{"formula": "LaYFe2CGe2", "sg": "Cm, monoclinic", "xc": "PET-OMat-S (machine-learned potential)", "remark": "without LO-TO splitting", "highest Γ-point phonon frequency [cm⁻¹]": 842}